Ta<sub>3</sub>HfV<sub>2</sub>C<sub>6</sub> (tantalum hafnium vanadium carbide) [#99] | PET-OMat-S (machine-learned potential) | c<sub>44</sub>: 147.4 GPa | ν (Hill average): 0.239 | longitudinal sound speed in the polycrystalline material: 6.741 km s⁻¹ | polycrystalline transverse sound velocity: 3.947 km s⁻¹ | elastic-constant Debye temperature T<sub>D</sub>: 589.2 K
TaWMo<sub>4</sub> intermetallic [#164] | PET-OMat-S (machine-learned potential) | c<sub>44</sub>: 120.3 GPa | ν (Hill average): 0.313 | longitudinal sound speed in the polycrystalline material: 5.528 km s⁻¹ | polycrystalline transverse sound velocity: 2.882 km s⁻¹ | elastic-constant Debye temperature T<sub>D</sub>: 379.4 K